DFT results

At the HSE06 on r2SCAN+rVV10 geometries level, a 5-layer stack of InSe in AbbA BccB CaaC BccB CaaC stacking (sites lettered from the bottom, anions in capitals) (remark: not checked against measurements) shows a conduction band edge at Γ with respect to the vacuum level above the slab of -4.452 eV, a share of the CBM partial charge density in layer 1 from the bottom of 13 %, a share of the CBM partial charge density in layer 2 from the bottom of 23 %, a share of the CBM partial charge density in layer 3 from the bottom of 28 %, a share of the CBM partial charge density in layer 4 from the bottom of 22 % and a share of the CBM partial charge density in layer 5 from the bottom of 13 %.